Within vdW-DF-cx, substitutional Bi in body-centered cubic V (1 in 32) is found to have a density of states within about 0.4 eV of the Fermi level of 1.475 states/eV per atom.
Within r2SCAN+D3(BJ), a P substitutional on S (site 4 of 4) in hexagonal TaWV₂S₈ (tantalum tungsten vanadium sulfide) [P-6m2] (1 in 24) is found to have a density of states within about 0.4 eV of the Fermi level of 0.315 states/eV per atom, a spin polarisation near the Fermi level of -14.67 %, a net spin moment of the cell of 8.038 μB and a largest spin moment on one atom of 1.097 μB.
Within r2SCAN, a neutral Sn vacancy (site 1 of 3) in Ca2AgZn3Sn4 [P-4m2] (30-atom cell) (remark: doubtful: a label or description may not fit the structure that was computed) is found to have a density of states within about 0.4 eV of the Fermi level of 0.327 states/eV per atom.
An O substitutional on N in cubic W₃Ni₂N (tungsten nickel nitride) [P4₁32] (1 in 4) was studied in r2SCAN+rVV10, where its density of states within about 0.4 eV of the Fermi level equals 0.492 states/eV per atom.
Within HISS, Ga substituting for Ge (4-fold site) in GeS [Amm2] (1 in 12) is found to have a density of states within about 0.4 eV of the Fermi level of 0.114 states/eV per atom.
Within vdW-DF, tetragonal Ba₂SrFeO₆ (barium strontium iron oxide) [I4/m] is found to have a density of states within about 0.4 eV of the Fermi level of 0.490 states/eV per atom, a spin polarisation near the Fermi level of -59.72 % and a largest spin moment on one atom of 2.339 μB.
A neutral Pd-on-Zn antisite in rhombohedral intermetallic Sr₂PdZn [R3m] (28-atom cell) was studied in r2SCAN+D3(BJ)-ATM, where its density of states within about 0.4 eV of the Fermi level equals 0.579 states/eV per atom.
FeB-type ZrGe was studied in r2SCAN+SOC (remark: doubtful: the average over energy may be far from the value at the Fermi level itself, and can even change the other way), where its density of states within about 0.4 eV of the Fermi level equals 0.290 states/eV per atom.
Within HSE06, a Cr substitutional on vanadium in cubic intermetallic ZrV₄Mo [F-43m] (1 in 16) is found to have a density of states within about 0.4 eV of the Fermi level of 0.873 states/eV per atom.
A Si substitutional on Ga in hexagonal intermetallic YCu₃Ga₂ [P6₃/mmc] (1 in 12) was studied in r2SCAN, where its density of states within about 0.4 eV of the Fermi level equals 0.391 states/eV per atom.
orthorhombic WMoSiGe₃ [Amm2] was studied in BEEF-vdW, where its density of states within about 0.4 eV of the Fermi level equals 0.217 states/eV per atom.
Within r2SCAN, a B substitutional on C in trigonal TaMoC₂ (tantalum molybdenum carbide) [P-3m1] (1 in 18) is found to have a density of states within about 0.4 eV of the Fermi level of 0.577 states/eV per atom.
Neutral H at an interstitial site in triclinic intermetallic Sc₅Ir₃ [P-1] (32-atom cell) was studied in HSE06, where its density of states within about 0.4 eV of the Fermi level equals 0.489 states/eV per atom.
A Fe substitutional on Ti in trigonal Sr₃Ti₂RhO₉ (strontium titanium rhodium oxide) [P-3m1] (1 in 6) was studied in r2SCAN (remark: doubtful: the run may have ended in a false, metastable or unconverged electronic or spin state), where its density of states within about 0.4 eV of the Fermi level equals 0.229 states/eV per atom, its spin polarisation near the Fermi level equals -52.42 %, its net spin moment of the cell equals 5 μB and its largest spin moment on one atom equals 2.141 μB.
A Ge substitutional on Ga (next to 12 Ga) in cubic intermetallic AgGa₇ [Fm-3m] (1 in 28) was studied in SG4 (remark: doubtful), where its density of states within about 0.4 eV of the Fermi level equals 0.399 states/eV per atom.
A Ni substitutional on Pt in cubic intermetallic V₇Pt [Im-3m] (1 in 4) was studied in PBEsol, where its density of states within about 0.4 eV of the Fermi level equals 1.202 states/eV per atom.
orthorhombic intermetallic La₃Ga₃Al₈ [Immm] was studied in PBEsol, where its density of states within about 0.4 eV of the Fermi level equals 0.359 states/eV per atom.
A S substitutional on C in 211 MAX phase V₂AlC (1 in 8) was studied in HISS, where its density of states within about 0.4 eV of the Fermi level equals 0.373 states/eV per atom.
A neutral missing N atom (site 1 of 3) in trigonal HfTa₅N₆ (hafnium tantalum nitride) [P-3m1] (48-atom cell) was studied in r2SCAN, where its density of states within about 0.4 eV of the Fermi level equals 0.312 states/eV per atom.
Within HSE06, SrCaRu2Ge2 [P4mm] is found to have a density of states within about 0.4 eV of the Fermi level of 0.236 states/eV per atom.
Cs2WOCl5 [I4mm] was studied in r2SCAN (remark: doubtful: the average over energy may be far from the value at the Fermi level itself, and can even change the other way), where its density of states within about 0.4 eV of the Fermi level equals 0.293 states/eV per atom.
Within HSEsol+SOC, orthorhombic intermetallic PdZn₅ [Amm2] is found to have a density of states within about 0.4 eV of the Fermi level of 0.223 states/eV per atom.
hexagonal intermetallic Zr₃In [P6₃/mmc] was studied in r2SCAN+D3(BJ)-ATM (remark: doubtful: the average over energy may be far from the value at the Fermi level itself, and can even change the other way), where its density of states within about 0.4 eV of the Fermi level equals 0.866 states/eV per atom.
orthorhombic intermetallic Fe₃Pt₄In [Pmmm] was studied in r2SCAN+rVV10, where its density of states within about 0.4 eV of the Fermi level equals 0.566 states/eV per atom, its spin polarisation near the Fermi level equals -54.87 % and its largest spin moment on one atom equals 3.337 μB.
Within LDA+SOC, a neutral Sc-on-Al antisite in tetragonal intermetallic YSc₂Al [P4/mmm] (32-atom cell) is found to have a density of states within about 0.4 eV of the Fermi level of 1.221 states/eV per atom.
Within WC, YPd5Si [P4/mmm] is found to have a density of states within about 0.4 eV of the Fermi level of 0.173 states/eV per atom.
cubic intermetallic CoNi₇ [Fm-3m] was studied in r2SCAN+rVV10, where its density of states within about 0.4 eV of the Fermi level equals 1.033 states/eV per atom, its spin polarisation near the Fermi level equals -73.50 % and its largest spin moment on one atom equals 1.951 μB.
A neutral La vacancy (next to 3 Rh) in La8Rh3Co [R-3m] (24-atom cell) was studied in HSE06, where its density of states within about 0.4 eV of the Fermi level equals 0.745 states/eV per atom.
Within r2SCAN, a neutral missing Hf atom (site 2 of 4) in rhombohedral Hf₇C₃ (hafnium carbide) [R-3m] (30-atom cell) is found to have a density of states within about 0.4 eV of the Fermi level of 0.611 states/eV per atom.
Within r2SCAN, a Zn substitutional on Si (5-fold site) in CaBe2Ge2-type YIr₂Si₂ (12.5% Zn) is found to have a density of states within about 0.4 eV of the Fermi level of 0.437 states/eV per atom.
Within HSE03, a N substitutional on O in cubic BaW₄O₁₂ (barium tungsten oxide) [Im-3m] (1 in 24) is found to have a density of states within about 0.4 eV of the Fermi level of 0.128 states/eV per atom.
Within r2SCAN, tetragonal intermetallic ScTiCu₄Al₂ [P4/mmm] is found to have a density of states within about 0.4 eV of the Fermi level of 0.298 states/eV per atom.